Computed values

## amorphous In-Ga-Zn oxide (In:Ga:Zn = 1:1:2), Ga atom (bonded to 5 O; 3.56 Å from the defect) at interstitial H (charge -1; as H on metal; nearest metals Zn at 1.7 Å, Ga at 1.7 Å, Zn at 2.6 Å, Ga at 3.2 Å and In at 3.3 Å)
DFT (r2SCAN) results
remark: not checked against measurements; a learned potential made the glass; usually not the lowest form at this charge; includes a lasting rearrangement of the glass; without the cell's charged background, about 0.2 eV higher per unit of positive charge; with the core hole its sign may differ
initial-state contribution to the Ga 1s binding energy shift from the average over Ga atoms in the defect-free film: 0.09 eV
Ga 1s binding energy shift in the initial-state approximation, relative to the same atom without the defect: 0.06 eV